At the a mean-field microkinetic model on RPBE//rev-vdW-DF2 (worse than guessing on published processes) level, thermal atomic layer deposition of NbSi2 from NbCl5, followed by SiHCl3 and then H2, on the Si-terminated NbSi2(10-12) surface (doses: 10 Pa for 2 s then 100 Pa for 10 s then 100 Pa for 10 s, with 5 s purges) (remark: this model missed its lab check; some by-products' volatility is assumed; saturation is unsure, as dense layers rebuild the surface; no growth of NbSi2; that may be false, as this functional puts deposition too far uphill; not yet steady) shows a net Nb gain per ALD cycle at a substrate temperature of 100 °C of 0.00 atoms/nm² and a net Si gain per ALD cycle at a substrate temperature of 100 °C of 0.00 atoms/nm².

According to transition-state theory with Eckart tunneling on ωB97M-V//ωB97X-D3(BJ), the homogeneous gas reaction in which Pt(CH3)2 oxidatively adds SiH2Cl2 to afford Pt(SiH2Cl)(CH3)2Cl (remark: this method missed its lab check on rates; overstated, as the saddle lies below the reactants; may be far slower at low pressure) has a log10 of the high-pressure-limit rate constant (cm³ molecule⁻¹ s⁻¹) at 100 °C of -9.6, a log10 of the high-pressure-limit rate constant (cm³ molecule⁻¹ s⁻¹) at 200 °C of -10.0, a log10 of the high-pressure-limit rate constant (cm³ molecule⁻¹ s⁻¹) at 300 °C of -10.7 and a log10 of the high-pressure-limit rate constant (cm³ molecule⁻¹ s⁻¹) at 400 °C of -11.2.

At the scalar-relativistic LDA level, a single gas-phase pair of neutral Ne and Cd atoms (lowest electronic state found, relative to the separated-atom limit) (remark: not checked against measurements) shows a two-body interaction energy at 1.1 Å separation of 53.95 eV, a two-body interaction energy at 1.2 Å separation of 34.24 eV, a two-body interaction energy at 1.3 Å separation of 21.75 eV, a two-body interaction energy at 1.4 Å separation of 13.90 eV, a two-body interaction energy at 1.5 Å separation of 8.960 eV and a two-body interaction energy at 1.6 Å separation of 5.841 eV.

At the rev-vdW-DF2 on r2SCAN+rVV10 geometries level, Hf (single atom) / free-standing pristine 1L 1T-TiS2 (remark: the same calculation in r2SCAN+rVV10 missed its lab check) shows an energy at the top of the pass-through barrier, relative to the atom far from the sheet of -5.27 eV.

At the transition-state theory on ωB97M(2)//PBE0-D3(BJ) level, the gas-phase reaction BH2(OtBu) → BH2(OH) + Me2C=CH2 (remark: not checked against measurements) shows a log10 of the high-pressure-limit unimolecular rate constant k∞ in s⁻¹ at 200 °C of -12.0, a log10 of the high-pressure-limit unimolecular rate constant k∞ in s⁻¹ at 300 °C of -7.4 and a log10 of the high-pressure-limit unimolecular rate constant k∞ in s⁻¹ at 400 °C of -4.2.

At the ωB97M-V//ωB97X-D3(BJ) level, the gas-phase ion-pair formation e⁻ + Mo(EtCp)2 → Mo(EtCp)⁺ (rearranged) + EtCp⁻ + e⁻ (remark: not checked against measurements) shows a thermodynamic energy threshold E_thr at 0 K of 9.38 eV.

According to scalar-relativistic Hartree-Fock, a single gas-phase pair of neutral Be and Pt atoms (lowest electronic state found, relative to the separated-atom limit) (remark: not checked against measurements; lacks spin-orbit coupling, which matters here) has a two-body interaction energy at 0.7 Å separation of 167.7 eV, a two-body interaction energy at 0.8 Å separation of 101.9 eV, a two-body interaction energy at 0.9 Å separation of 62.34 eV, a two-body interaction energy at 1 Å separation of 38.09 eV, a two-body interaction energy at 1.1 Å separation of 22.89 eV and a two-body interaction energy at 1.2 Å separation of 13.46 eV.

At the one-shot HSE06 on r2SCAN+rVV10 orbitals and geometries level, a free-standing (111) film of 5 cation layers cut from monoclinic (P21/c) HfO2 (with 1 × (O added as a peroxide) on each face per 49 Å² cell) (remark: this method missed its lab check; the k-mesh can miss a band edge) shows an ionization energy (IE) from the bulk VBM to the mean vacuum level of the two faces of 8.32 eV.